When a zero-bias MIM junction of FE Hf₀.₅Zr₀.₅O₂(001) (Pca2_1) with Mo(110) on both sides (8 cation planes thick, ordered alloy, bcc Mo strained to fit the film, abrupt single-domain model, polarization counted from cubic fluorite, with Ta in place of all the outermost cations and 1/2 O added for each outermost cation at its top interface, polarized away from the top interface) is calculated with PBEsol with a finer k-mesh on r²SCAN+rVV10 geometries (remark: the same calculation in HSE06 missed its lab check), the electron barrier (interface that the polarization points away from) is 1.73 eV, the electron barrier (interface that the polarization points toward) is 1.24 eV, the hole barrier (interface that the polarization points away from) is 2.32 eV and the hole barrier (interface that the polarization points toward) is 2.82 eV.

We ran rev-vdW-DF2 on the reaction CH₃C(O)CHCHCHCHCH* + O* → CH₂C(O)CHCHCHCHCH* + OH* on the Mo(110) surface (remark: the barrier may be too low, as DFT didn't follow the whole path) and found that its C-H distance in the transition state (breaking bond) is 1.59 Å, its H-O distance in the transition state (forming bond) is 1.11 Å, its magnitude of the transition state's imaginary frequency (rigid slab) is 605 cm-1, its net Bader charge on the adsorbate in the transition state is -2.84 e and its zero-point correction to the forward barrier is -0.11 eV.

We ran r²SCAN-D4//ωB97X-D3(BJ) on dissociative electron attachment to gas-phase W(PF₃)₃ forming PF₃⁻ and W(PF₃)₂ (remark: not checked against measurements) and found that its thermochemical threshold energy at 0 K is 3.17 eV.

When the reaction CH2CN* → CHCN* + H* on Co(0001) is calculated with rev-vdW-DF2 (remark: not checked against measurements), the reaction energy (each species adsorbed separately) is 0.15 eV.

We ran rev-vdW-DF2 on CNH₂ adspecies on the Al termination of RuAl(100) and found that its net Bader charge on the adsorbate is -1.82 e, its work function change on adsorption (one adsorbate per 1.07 nm²) is -0.16 eV and its highest harmonic wavenumber of the adsorbate is 3364 cm-1.

We ran LAK on BaGe [Cmcm] (r2SCAN structure, axes c < a < b) and found that its product ρλ of resistivity and mean free path (constant mean free path, along a) is 101 ×10⁻¹⁶ Ω m², its product ρλ of resistivity and mean free path (constant mean free path, along b) is 246 ×10⁻¹⁶ Ω m², its product ρλ of resistivity and mean free path (constant mean free path, along c) is 57.4 ×10⁻¹⁶ Ω m² and its product ρλ of resistivity and mean free path (constant mean free path, from the conductivity's mean over directions) is 95.5 ×10⁻¹⁶ Ω m².

We ran PBE0-D3(BJ)//ωB97X-D3(BJ) on the metathesis reaction HfI₄ + AlH(CH₃)₂ → HfHI₃ + Al(CH₃)₂I in the gas phase (remark: not checked against measurements) and found that its reaction enthalpy at 298 K is 30.4 kJ/mol.

When TiRh₃ [#221] is calculated with r2SCAN (remark: not checked against measurements), the product ρλ of resistivity and mean free path (constant mean free path) is 7.11 ×10⁻¹⁶ Ω m².

We ran r2SCAN on an extra Ga atom in amorphous sp²-bonded BN (charge +3, mean over cells' lowest sites) (remark: this method missed its lab check; the glass is a bond-switching model; charge or spin leaves the guest in some cells; an electronic state is unsure) and found that its distance from Ga to its nearest atom is 1.93 Å.

When rocksalt-structured Al₀.₆₇Sc₀.₃₃N with 8.33% of its cation sites taken by Mg and 8.33% by Hf (cell and ions relaxed to zero stress, single Al₂₄Sc₁₆Hf₄Mg₄N₄₈ SQS cell) is calculated with HSE06 on r²SCAN+rVV10 geometries (remark: not checked against measurements), the highest filled level relative to the wurtzite phase's (aligned at the anions) is 0.68 eV and the lowest empty level relative to the wurtzite phase's (aligned at the anions) is -0.85 eV.

We ran ωB97M-V//ωB97X-D3(BJ) on the gas-phase dissociative ionization e⁻ + SiEt(NMe2)3 → SiEt(NMe2)2 + NMe2⁺ + 2 e⁻ (remark: not checked against measurements; a ground state's spin is unsure; the ion is taken intact, though it has a lower isomer) and found that its thermochemical threshold energy at 0 K is 13.06 eV.

When Mo₃CoB₃ [#63] (r2SCAN-relaxed structure, a < b < c) is calculated with r²SCAN with spin–orbit coupling, the ballistic conductance per area (across the (001) plane) is 0.491 ×10¹⁵ S/m², the ballistic conductance per area (across the (100) plane) is 0.476 ×10¹⁵ S/m², the ballistic conductance per area (across the (010) plane) is 0.364 ×10¹⁵ S/m², the ballistic conductance per area (across the (110) plane) is 0.469 ×10¹⁵ S/m², the ballistic conductance per area (across the (101) plane) is 0.479 ×10¹⁵ S/m² and the ballistic conductance per area (across the (011) plane) is 0.431 ×10¹⁵ S/m².

When the point defect In_Al in α-aluminum(III) oxide (charge state -2, off-center In, free-carrier scattering neglected, defect concentration 1×10²⁰ cm⁻³, directionally averaged) is calculated with PBEsol (partly with r²SCAN force constants) + T-matrix and Boltzmann transport (remark: the same calculation in r2SCAN missed its lab check on dopants that give free carriers; the defect's scattering is probably a little low; may not be converged in the phonon mesh), the lattice thermal conductivity at 300 K (free paths limited by boundaries to 20 nm) is 9.54 W/(m K), the lattice thermal conductivity at 300 K (free paths limited by boundaries to 100 nm) is 14.1 W/(m K) and the lattice thermal conductivity at 300 K (free paths limited by boundaries to 1000 nm) is 19.6 W/(m K).

We ran r²SCAN+rVV10 on a single Ta adatom on suspended single-layer 1H-MoS₂ in which one vertical S pair is replaced by O (adsorption minimum, periodically repeated 81-atom sheet) and found that its highest filled level relative to the vacuum (on the atom's side) is -4.69 eV and its lowest empty level relative to the vacuum (on the atom's side) is -4.30 eV.

When the first transition state in the aqueous oxidation of the Si-Si bond of Si(AsH2)(SiH3)(OH)-SiH3 (a cluster model of silicon with arsenic) by peracetic acid (3 further explicit waters, etchant at 1 mol/L, multistep oxidation; at this point: Si-O forms and H transfer) is calculated with B3LYP-D4/C-PCM, the Si-Si distance (bond to the leaving group) is 2.348 Å, the magnitude of the imaginary frequency is 102 cm-1, the Si-O distance (forming bond) is 2.191 Å and the angle between the forming bond and the bond to the leaving group is 88 degrees.

We ran r²SCAN+rVV10 on a free-standing (100) film of 8 cation layers cut from rock salt (Fm-3m) MgO (2×2 cell, with 5 H2O taken up on each face per 35 Å² cell) (remark: not checked against measurements) and found that its mean Bader charge of H2O bound to 1 cation (at the surface) is -0.04 e.

When coherently strained W on Al(111) (θ = 2 ML) is calculated with r²SCAN+rVV10, the work function is 5.14 eV, the shortest distance from the first layer to substrate Al is 2.77 Å, the magnitude of the top layer's Hirshfeld spin moment per atom is 0.00 μB and the top layer's d-band centre relative to the Fermi level is 0.20 eV.

When an O atom (bonded to 2 In and 1 Ga at 1.86 to 2.31 Å) in a-InGaZnO₄ (pristine, quenched model 3) is calculated with LAK on r²SCAN geometries (remark: such values missed their lab check; a learned potential made the glass), the quadrupole coupling C_Q of ¹⁷O is 3.45 MHz.

When gaseous CBr2 (name: dibromomethylene) is calculated with B2GP-PLYP-D3(BJ)//ωB97X-D3(BJ) (remark: not checked against measurements), the vertical electron affinity is 1.57 eV, the adiabatic electron affinity is 1.95 eV and the anion vertical detachment energy is 2.24 eV.

When the dissociation of adsorbed CHC into adsorbed C2 and H on the Ni/Si-terminated NiSi(111) surface is calculated with optB88-vdW//rev-vdW-DF2 (remark: the same calculation in rev-vdW-DF2 missed its lab check; the surface itself rearranges), the activation barrier from the adsorbed reactant is 1.01 eV.

When the point defect Moᵢ in monoclinic hafnium(IV) oxide (spin magnetic moments of 1 and 2 μB in charge states +3 and +2, respectively, metastable in charge state +2) is calculated with HSE06 (remark: a lower electronic state was found; the host also self-traps holes; such values missed their lab check), the emission width at 0 K (hole capture at charge +2) is 0.43 eV.

We ran RPBE//rev-vdW-DF2 on the CH₂CH₂CHC adsorbate on Rh(211) (remark: the same calculation in rev-vdW-DF2 missed its lab check) and found that its formation energy (against CH4(g) and H2(g)) is 4.47 eV.

When Va_O–Va_Zn in wurtzite zinc monoxide (charge +1, spin 1/2, about C1 symmetry, nucleus: O with 4 Zn at 1.95 to 1.98 Å, 3.02 Å from the atom with the most spin) is calculated with HSE06, the principal ¹⁷O hyperfine value (smallest in size) is 1.72 MHz, the principal ¹⁷O hyperfine value (middle in size) is 1.76 MHz, the principal ¹⁷O hyperfine value (largest in size) is -16.5 MHz and the core-polarization part of the isotropic ¹⁷O hyperfine coupling is 5.11 MHz.

When COOH(ads) on F-precovered Ir(111) with an F areal density of 11.6 × 10^14 cm⁻² (lateral cell area: 1.03 nm²) is calculated with RPBE//rev-vdW-DF2 (remark: the same calculation in rev-vdW-DF2 missed its lab check on clean surfaces), the formation energy (against H2O(g), CH4(g) and H2(g)) is 1.59 eV and the change in adsorption energy from the clean surface (positive if weaker) is -0.31 eV.